crystal	symmetry	case	functional	remark	result
cubic IrAlSi	F-43m	-	DFT (PBEsol)	-	shear modulus 29 GPa; Young's modulus 83 GPa
tetragonal Y2Ag2Au	I4/mmm	-	r2SCAN meta-GGA	-	volume 22.0 Å³/atom
monoclinic Ni3Si7P10	C2	-	PBEsol, at 300 K with vibrations	-	volume at 300 K with vibrations by PBEsol 17.19 Å³ per atom
orthorhombic bismuthyl iodate	Pca21	-	r2SCAN+rVV10	-	net moment 0.00 μB/atom
NaAcPo2	R-3m	element: Na	r2SCAN, harmonic	-	lowest optical phonon at Γ (negative if imaginary) by r2SCAN 65 cm⁻¹; highest phonon at Γ without the LO shift by r2SCAN 131 cm⁻¹; lowest phonon among the waves that double the cell (negative if imaginary) by r2SCAN 21 cm⁻¹; most imaginary phonon (negative, or 0 if there is none) by r2SCAN 0 cm⁻¹; top of the phonon spectrum by r2SCAN 149 cm⁻¹; mean phonon frequency by r2SCAN 77 cm⁻¹
trigonal Mg2Cd2Ta2O9	P-3c1	-	r2SCAN meta-GGA	-	net moment 0.00 μB/atom
orthorhombic LiCuAl2	Cmmm	-	r2SCAN meta-GGA	-	density 3.39 g/cm³; energy above competing phases 41 meV/atom; cohesive energy 3.37 eV/atom; states at Fermi level 0.24 per eV per atom
trigonal LiCu5I6	P3m1	-	r2SCAN+D4	or more	hole mass in the heaviest direction 50 mₑ
rhombohedral Tl2PbOsO6	R-3	-	Boltzmann transport at a constant relaxation time (r2SCAN's bands fitted to HSE06's, with spin-orbit coupling)	-	Seebeck coefficient with 10²¹ electrons per cm³ at 600 K from the bands alone -125 μV/K; conductivity mass with 10²¹ holes per cm³ at 600 K 0.56 mₑ; Seebeck coefficient with 10²¹ holes per cm³ at 600 K from the bands alone 94 μV/K; ratio of the best axis's peak power factor with electrons at 600 K to the worst axis's at that doping 2.3; ratio of the best axis's peak power factor with holes at 600 K to the worst axis's at that doping 1.7; complexity factor with 10²¹ electrons per cm³ at 600 K 3.3
orthorhombic LiSi8	Pmm2	-	r2SCAN meta-GGA	-	energy of formation 0.06 eV/atom
cubic La3Mg	Pm-3m	-	anisotropic Eliashberg theory in PBEsol	-	superconducting temperature by anisotropic Eliashberg theory 6.6 K
orthorhombic LiFe2O3	Immm	-	harmonic phonons (r2SCAN, with PBE+U's Born charges)	-	lowest optical phonon at Γ (negative if imaginary) by r2SCAN 192 cm⁻¹; highest phonon at Γ without the LO shift by r2SCAN 558 cm⁻¹; lowest phonon among the waves that double the cell (negative if imaginary) by r2SCAN 121 cm⁻¹; top of the phonon spectrum by r2SCAN 1136 cm⁻¹